DFT results

## Th3PN3 (space group R-3, No. 148)
r2SCAN results
Th 6d orbital occupancy per atom: 2.0
occupied Th 6d band centre relative to the VBM: -2.76 eV
Th 5f orbital occupancy per atom: 0.6
occupied Th 5f band centre relative to the VBM: -1.50 eV
P 3p orbital occupancy per atom: 3.9
occupied P 3p band centre relative to the VBM: -0.96 eV

## CaGd2S2F4 (space group I4/mmm)
r2SCAN results
F 2p orbital occupancy per atom: 5.7
occupied F 2p band centre relative to the VBM: -5.40 eV

## Cs2CuI2Br4 (space group I4/mmm)
r2SCAN+rVV10 results
Br 4p orbital occupancy per atom: 5.6
occupied Br 4p band centre relative to the VBM: -2.04 eV

## V4CrAl (space group C2/m, No. 12)
r2SCAN results
V 3d orbital occupancy per atom: 4.0
vanadium 3d band centre (filled states only, Fermi level at zero): -1.58 eV
Cr 3d orbital occupancy per atom: 5.1
chromium 3d band centre (filled states only, Fermi level at zero): -1.91 eV
Al 3p orbital occupancy per atom: 2.6
aluminum 3p band centre (filled states only, Fermi level at zero): -2.88 eV

## RbKSiS3 (space group C2/m, No. 12)
r2SCAN+rVV10 results
Rb 4p orbital occupancy per atom: 6.0
occupied Rb 4p band centre relative to the VBM: -9.92 eV
K 3p orbital occupancy per atom: 6.0
occupied K 3p band centre relative to the VBM: -12.73 eV
Si 3p orbital occupancy per atom: 2.2
S 3p orbital occupancy per atom: 4.9

## La2NiGeO6 (space group C2/m, No. 12)
r2SCAN+U results
La 5d orbital occupancy per atom: 1.1
occupied La 5d band centre relative to the VBM: -2.87 eV
La 4f orbital occupancy per atom: 0.2
occupied La 4f band centre relative to the VBM: -2.00 eV
Ni 3d orbital occupancy per atom: 8.2
occupied Ni 3d band centre relative to the VBM: -2.64 eV

## Rb3NaCr2O8 (space group P-3m1)
r2SCAN results
Rb 4p orbital occupancy per atom: 6.0
occupied Rb 4p band centre relative to the VBM: -8.26 eV
Cr 3d orbital occupancy per atom: 3.9
occupied Cr 3d band centre relative to the VBM: -3.22 eV
O 2p orbital occupancy per atom: 4.8
occupied O 2p band centre relative to the VBM: -1.63 eV

## LiMn(CO3)(SO4) (space group P21, No. 4)
r2SCAN+U results
Mn 3d orbital occupancy per atom: 4.9
occupied Mn 3d band centre relative to the VBM: -3.14 eV
C 2p orbital occupancy per atom: 1.4
occupied C 2p band centre relative to the VBM: -5.91 eV
S 3p orbital occupancy per atom: 1.2
occupied S 3p band centre relative to the VBM: -6.83 eV